First-principles data

(110) TiNb2Mo3 surface [P4/mmm], 6.7 Å thick by DFT (r2SCAN) → work function 4.66 eV
(10-11) Ba4Zn2In surface [R-3m], 9.8 Å thick by PBEsol+D3(BJ) → work function 2.21 eV
VMoSi, thin (10-10)-oriented layer, thickness: approx. 12 Å, indexing: ordered cell, substitution: Zr for outermost V by DFT-PBEsol → work function 4.44 eV
(001) NbFeGe surface [Pnma], 10.5 Å thick by hybrid DFT (HSE06) → work function 4.04 eV
(010) ZrPt6Zn5 surface [Cmmm], 6.0 Å thick by DFT (r2SCAN) → work function 4.72 eV
(110) ZrTaC surface [C2/m], 9.1 Å thick by SG4 → work function 2.87 eV
AgSn [I4/m], (110) surface, 7.5 Å film by hybrid DFT (HSE06) → work function 4.25 eV
RuRh4Pt4, (100) film, about 8 Å thick (on the ordered crystal's own axes), with Co for the outermost Pt by DFT (r2SCAN) (remark: doubtful) → work function 4.53 eV
TiMoSe4 [C2/m], atomically thin sheet, number of layers: 2 by r²SCAN+D3(BJ) → work function 5.83 eV
(010) Ti2NbB4 surface [Immm], 8.1 Å thick by HSE12+SOC → work function 4.58 eV
(11-20) AgNiS2 surface [P63/mmc], 6.6 Å thick by DFT-PBEsol → work function 5.19 eV
C40 TaSi2 [P6422], (11-20) surface, 3.2 Å film by DFT (r2SCAN) → work function 4.48 eV; vs experimental value: TaSi2 (P6222): work function = 4.71 eV (298 K)
Au3InGaSb, thin (100)-oriented layer, thickness: approx. 8 Å, indexing: ordered cell, substitution: Cd for outermost In by SG4 → work function 4.11 eV
MnRh2Al [Fm-3m], (110) surface, 8.4 Å film by optB86b-vdW → work function 4.87 eV
(11-20) Pt2CuZn surface [R-3m], 5.5 Å thick by hybrid DFT (HSE06) → work function 4.65 eV
(110) DyHg surface [Pm-3m], 5.2 Å thick by MS0 → work function 3.15 eV
YSc2Cu, (110) film, about 8 Å thick (on the ordered crystal's own axes), with Hf for the outermost Sc by optB88-vdW (remark: doubtful) → work function 3.25 eV
InBi (indium bismuthide) [P-6m2], (11-20) face, 12.0 Å thick by optPBE-vdW → work function 3.99 eV
ScGeO [P4/nmm], (100) surface, 7.4 Å film by WC → work function 3.95 eV
HfPt2Cu [Pmmn], (001) surface, 9.6 Å film by DFT-PBEsol → work function 5.00 eV
(11-20) VPd2Au surface [R3m], 6.9 Å thick by hybrid DFT (HSE06) → work function 4.48 eV
EuIn4, thin (110)-oriented layer, roughly 9 angstroms thick by hybrid DFT (HSE06) → work function 3.64 eV
Sr5CaZn6 [Cmmm], (010) surface, 8.0 Å film by DFT-PBEsol → work function 2.76 eV
Zr2NiCu [P21/m], (001) surface, 11.9 Å film by DFT (r2SCAN) → work function 2.99 eV